1. CH3 on Si-terminated NiSi2(111) with 5.2 preadsorbed CH2CHCH2 per nm², supercell area of 1.15 nm²: rev-vdW-DF2 (remark: the surface itself rearranges; the layer has a lower arrangement that the search missed; the search may have missed a lower arrangement of the layer) shortest C-Si distance (adsorbate C, surface Si) 1.90 Å, intramolecular C–H bond length of the adsorbed species 1.10 Å
2. O-adsorbed Ir(100) (θ = 3.4 O/nm², initially adsorbate-free surface), removal of one surface atom as IrO2(g), 1.18 nm² supercell: rev-vdW-DF2//r2SCAN+rVV10 (remark: not checked against measurements; an upper bound) energy cost of removal at the easiest site found, with any ligands abstracted from the surface 6.58 eV
3. O-transfer step from adsorbed CCHCHCHCO to the Rh(100) surface, CCHCHCHCO* → CCHCHCHC* + O*: r2SCAN+rVV10//rev-vdW-DF2 (remark: the same calculation in rev-vdW-DF2 missed its lab check) forward barrier Ea,fwd, referenced to the adsorbed reactant 1.09 eV
4. bare InAs(110), etch step *InCl + HCl(g) → *InCl-Cl + H (on 1 As), where Cl is shared with In (HCl splitting its H-Cl bond; once the site has reacted with 1 HCl), 1.57 nm² cell: r2SCAN+rVV10 bond length d_In–Cl in the product for the bond formed in the reaction 2.56 Å